PBEsol gives the (11-20) surface of MgPbF6 (R-3) (5.3 Å film) an electron affinity (EA) of 6.74 eV.
HSE06 predicts that Te on the Br site in CaRbBrI<sub>2</sub> (P2<sub>1</sub>/m) (1 in every 6 substituted) has a calculated maximum bandgap in the neighbourhood of the Fermi energy of 2.333 eV, a calculated HOMO-LUMO gap of 1.330 eV and a total spin moment per cell of 1 Bohr magnetons.
HSE06 gives a neutral Mg vacancy in Pd<sub>6</sub>NbMg (P4/mmm) (calculated in a cell of 32 atoms) a DOS near E<sub>F</sub> (about ±0.4 eV) of 0.418 states/eV per atom.
HSE06+D3 predicts that an isolated sheet of ZrGeSSe<sub>3</sub> (Cmc2<sub>1</sub>) (1 layer thick) has a cleavage energy of 0.27 J m-2.
HSE06 gives BaS (P63/mmc) a lattice parameter a of 4.394 Å, a lattice parameter c of 7.730 Å, a ρ of 4.352 g/cc, an avg. NN distance r<sub>NN</sub> of 3.189 Å and a mean nearest-neighbour (NN) distance of sulfur for a coordination number of 6 of 3.189 Å. As measured, BaS (cubic, Fm-3m) has a density of 4.25 g/cm³ (298 K).
LDA predicts that GeBi<sub>2</sub>Se<sub>4</sub> (R3m) (remark: doubtful: the gap is so narrow that the bands may be inverted) has a hole conductivity effective mass (directional harmonic mean) of 0.227 m0.
BEEF-vdW predicts that Mn<sub>6</sub>Ca<sub>3</sub>S<sub>2</sub>I<sub>16</sub> (C2/m) (dopants close together) (remark: doubtful) has a calculated maximum bandgap in the neighbourhood of the Fermi energy of 0.402 eV.
r2SCAN gives the (100) surface of Co<sub>2</sub>ThP<sub>2</sub> (P4/nmm) (4.0 Å thick film) a highest spin magnetic moment among all atomic sites of 0.000 Bohr magnetons.
PBEsol predicts that Pb<sub>2</sub>K<sub>3</sub>Cl<sub>8</sub> (P-1) has a DOS near E<sub>F</sub> (about ±0.4 eV) of 0.313 states/eV per atom.
LDA gives a neutral Sc vacancy (site 3 of 3) in InSc<sub>3</sub>Y<sub>2</sub>N<sub>6</sub> (Pmm2) (calculated in a cell of 24 atoms) (remark: doubtful: the moment doesn't fit the electron count, so bands are partly filled on this k-mesh) a total spin moment per cell of 0.683 Bohr magnetons and a highest spin magnetic moment among all atomic sites of 0.265 Bohr magnetons.
EAM (force field) predicts that Cu<sub>5</sub>NiPt<sub>4</sub> (C2/m) has an arithmetic mean of the Voigt and Reuss shear moduli of 48.34 GPa, a Young's modulus (Voigt–Reuss–Hill average) of 133.0 GPa, a Poisson's ratio (Voigt–Reuss–Hill average) of 0.376, a longitudinal acoustic velocity (polycrystalline average) of 3.948 km/s, a transverse sound velocity v<sub>t</sub> of the polycrystalline aggregate of 1.762 km/s and a Debye temperature from elastic wave velocities of 256.2 K.
r2SCAN predicts that the (010) surface of Zr<sub>2</sub>MnIn<sub>2</sub>Se<sub>6</sub> (C2/m) (11.3 Å thick film) has an ionisation energy of 5.26 eV.